Calculated properties

Calculations on a Σ5(210) grain boundary in Cu, second form, with its tight atom taken out, in a 2-fold cell with PET-MAD (a learned potential) yield a segregation energy per defect of -1.21 eV, a boundary energy of 1.05 J/m² and an excess volume of 0.315 Å.
Calculations on oxygen on a monolayer of V on Ir on V(110) with PET-MAD (a learned potential) yield a O adsorption energy at 1/4 ML of -6.61 eV, a O adsorption energy from 1/4 to 1/2 ML of -5.88 eV, a O adsorption energy from 1/2 to 1 ML of -4.69 eV and a upright O vibration at 1/4 ML of 509 cm⁻¹.
With PET-MAD (a learned potential), we obtain for oxygen adsorbed on a single atomic layer of ruthenium on platinum (111) after a dose of 14 langmuir of O2 at 400 kelvin an adsorption energy of the last O atoms of -2.50 eV and a mean O adsorption energy of -3.53 eV.
Calculations on a Σ17(223) iridium grain boundary with hydrogen in interstice 2 and phosphorus replacing the host atom at the compact site with PET-MAD (a learned potential) yield a segregation energy per defect of -0.502 eV, a boundary energy of 0.658 J/m² and an excess volume of 0.651 Å.